1. amorphous SiO2 with 4.1 F per nm², etch step (*O)2SiF2 + CH3F(g) → (*O)SiF3 + *OCH3 (CH3F breaking the Si-O back bond), at the Si that starts bonded to F at 1.56, F at 1.58, O at 1.60 and O at 1.61 Å, whose 1.61 Å bond breaks, 1.45 nm² cell: r2SCAN+rVV10 (remark: one patch of a glass that a learned potential made; one site of one small amorphous model; the surface is metastable, as it has a lower form; charges from the smooth valence density) Bader charge of the reacting O atom at the transition state -1.52 e, Bader charge of the reacting Si atom at the transition state 3.29 e, Bader charge of the reacting C atom at the transition state 0.08 e, Bader charge of the reacting F atom at the transition state -0.76 e